Calculated properties

baddeleyite-type HfO2, N_O–F_i pair, charge -1, spin 1/2, on the O site with 3 Hf at a mean 2.08 Å, about C1 symmetry, nucleus: Hf with 7 O at 2.05 to 2.31 Å and 1 F at 2.20 Å, 4.19 Å from the atom with the most spin by r2SCAN on HSE06 geometries (remark: this charge is never the stable one; the isotropic part lacks core polarization) → A_iso(¹⁷⁷Hf) 5.50 MHz, dipolar ¹⁷⁷Hf hyperfine coupling constant T (A∥ = a_iso + 2T) 0.79 MHz